Calculated properties

crystal  case  theory  remark  ¹⁷O a_iso [MHz]  ¹⁷O HFC tensor principal value of least magnitude [MHz]  principal value of A(¹⁷O) with the second-largest magnitude [MHz]  largest-magnitude principal value of the ¹⁷O hyperfine tensor [MHz]
amorphous InGaZnO4 (cooled at 270 K/ps)  O atom (neighbours Ga at 1.78 Å (which has 4 O), Zn at 1.93 Å (4 O), In at 2.21 Å (5 O); 4.03 Å from the defect) at an O vacancy holding one H (charge 0; as H on metal; the missing O was bonded to 1 In, 1 Ga and 2 Zn; nearest metals Ga at 1.8 Å, Zn at 2.1 Å, In at 2.4 Å, Zn at 2.6 Å and Ga at 2.6 Å)  LAK on r2SCAN geometries  not checked against measurements; a learned potential made the glass; this form is never the stable one in HSE06  -27.4  -17.0  -17.4  -48.0
non-crystalline In–Ga–Zn oxide with [In]:[Ga]:[Zn] = 1:2:1  O atom (neighbours Ga at 1.83 Å (which has 3 O), Ga at 1.87 Å (4 O), Zn at 2.02 Å (4 O); 3.07 Å from the defect) at an O vacancy (charge +1; the missing O was bonded to 3 Ga; nearest metals Ga at 1.7 Å, Ga at 1.9 Å, Ga at 2.6 Å, Ga at 3.4 Å and Zn at 3.4 Å)  HSE06 on r2SCAN geometries  not checked against measurements; a learned potential made the glass; this form is never the stable one in HSE06  -30.0  -16.0  -16.2  -57.7
non-crystalline Ga-Zn oxide of metal composition Ga:Zn = 1:1  O atom (neighbours Ga at 1.83 Å (which has 3 O), Zn at 1.97 Å (4 O), Ga at 2.11 Å (5 O); 2.0 Å from the defect) at an O vacancy holding one H (charge 0; as H on metal; the missing O was bonded to 2 Ga and 2 Zn; nearest metals Zn at 1.9 Å, Zn at 2.0 Å, Ga at 2.4 Å, Ga at 2.4 Å and Zn at 3.1 Å)  HSE06 on r2SCAN geometries  not checked against measurements; a learned potential made the glass; this form is never the stable one in HSE06  -87.0  -63.0  -64.0  -132
non-crystalline In–Ga–Zn oxide with [In]:[Ga]:[Zn] = 1:4:1  O atom (neighbours Ga at 1.86 Å (which has 4 O), In at 2.12 Å (3 O), In at 2.17 Å (6 O); 3.28 Å from the defect) at an O vacancy (charge +1; the missing O was bonded to 1 In and 2 Ga; nearest metals In at 1.6 Å, Ga at 2.6 Å, Ga at 3.1 Å, Zn at 3.3 Å and Ga at 3.4 Å)  DFT-r2SCAN  not checked against measurements; a learned potential made the glass; this form is never the stable one in HSE06  -58.5  -49.0  -49.1  -77.5